Simulation summary

* SnInCu₆ (space group Pmm2): r2SCAN bulk modulus B 124 GPa
* MoSc₂K₃O₆ (space group C2/m): r2SCAN+U hole effective mass along the b axis 2.8 m_0, hole mass along the a-axis 2.9 m_0